First-principles data

At the optPBE-vdW level, NbIrSi2 (space group Pmc2_1, #26) shows a formation enthalpy of -0.32 eV/atom.
According to LDA, ordered GaP0.4As0.4Sb0.2 (space group R3m, #160) has a formation enthalpy of -0.29 eV/atom.
According to r2SCAN+D3(BJ)-ATM, Sr2CaF6 (space group Immm) has a formation enthalpy of -4.27 eV/atom.
At the SCAN level, MgPtPd2 (space group P4/mmm, #123) (remark: doubtful: it includes the strain energy of another functional's geometry) shows a formation enthalpy of -0.57 eV/atom.
According to HSE06, Fe5Al2 (space group R-3m, #166) (remark: doubtful) has a formation enthalpy of -0.17 eV/atom.
According to PBEsol, Na4GaI3Cl2 (space group Cm, #8) has a formation enthalpy of -1.35 eV/atom.
At the LDA level, Cs3AgMoWO8 (space group P3m1, #156) (remark: doubtful: it includes the strain energy of another functional's geometry) shows a formation enthalpy of -2.14 eV/atom.
At the LDA level, ordered HgS0.6Te0.4 (space group I-4m2, #119) shows a formation enthalpy of -0.20 eV/atom.
At the r2SCAN+D4 level, Zn7S3SeTe3 (space group R3m, #160) (remark: doubtful: it includes the strain energy of another functional's geometry) shows a formation enthalpy of -0.73 eV/atom.
At the MACE-MPA-0 (machine-learned potential) level, NbRu2 (space group Fd-3m) shows a formation enthalpy of -0.04 eV/atom.
At the PBEsol level, Zr4Ta3TiGe4 (space group I-42m, #121) shows a formation enthalpy of -0.72 eV/atom.
According to PET-OMat-S (machine-learned potential), TiN (space group P-6m2) has a formation enthalpy of -1.47 eV/atom. When TiN (rock-salt (B1), Fm-3m) is measured, the formation enthalpy is -338 kJ/mol (293 K).